At the GGA-PBEsol level, LiCuClBr (Pm, monoclinic) (superlattice, 1/1 stacking) shows a bulk modulus of 36 GPa. According to optB88-vdW, VGeSi (F222, orthorhombic) has a density of states within about 0.4 eV of the Fermi level of 0.568 states/eV per atom. According to LDA, a 2D slab of bismuth telluride (Bi₂Te₃) (untwisted bilayer, Te over a subsurface Te site of the other layer) has an electron affinity of 4.71 eV. According to GGA-PBEsol, manganese platinum selenide (MnPtSe₂) (Pmma, orthorhombic) has an energy of formation of -0.13 eV per atom. At the MACE-MPA-0 (machine-learned potential) level, a 2D slab of iridium oxide (IrO₂) (remark: doubtful: it includes the strain energy of another functional's geometry) shows an energy of formation of -0.70 eV per atom. According to HSE06@PBE, a 2D slab of ordered InSe₀.₅S₀.₅ (bilayer, 0° twist, Se atop S) has a computed smallest direct gap of 2.071 eV. At the GGA-PBE level, intermetallic Al₂MnNi (P4/mmm, tetragonal) shows a density of states within about 0.4 eV of the Fermi level of 0.485 states/eV per atom, a spin polarisation near the Fermi level of -19.31 % and a largest spin moment on one atom of 2.207 μB. According to GGA-PBEsol, FeCuNi2 (P2/m) has a net moment of 0.98 μB per atom. According to HSE06, a 2D slab of molybdenum sulfide (MoS₂) (bilayer, 180° twist, S on top of Mo) has a computed smallest direct gap of 2.363 eV. At the RPBE level, TiNbSiGe (Pmm2, orthorhombic) (remark: doubtful: it includes the strain energy of another functional's geometry) shows an energy of formation of -0.34 eV per atom. According to PBE+D3(BJ), AlBSb2 (P-4m2) has a volume of 23.4 Å³ per atom. According to rSCAN, a 2D slab of zirconium sulfide (ZrS₂) (remark: doubtful: it includes the strain energy of another functional's geometry) has an energy of formation of -1.79 eV per atom. At the GGA-PBEsol level, potassium silver tantalum oxide (KAgTa₂O₆) (P4/mmm, tetragonal) (superlattice, 2/2 stacking) shows an energy of formation of -2.39 eV per atom. At the RPBE level, ferroelectric LiTaO₃ (R3c, rhombohedral) shows a computed band gap of 3.91 eV. In the lab, it shows a band gap of 4.7 eV. At the HSE06@PBE level, a 2D slab of bismuth sulfide (Bi₂S₃) (parallel-stacked bilayer, S on top of S) shows a computed smallest direct gap of 1.744 eV. At the rev-vdW-DF2 level, a sheet of Si3H (two layers, turned 180°, H over a hollow) shows a binding energy of the two layers of 0.211 J/m².